When the (001) surface of WPt10Au4 (space group C2/m) (slab: large) is calculated with DFT-r2SCAN, the adsorption energy of OH calculated with the r²SCAN functional is 0.76 eV.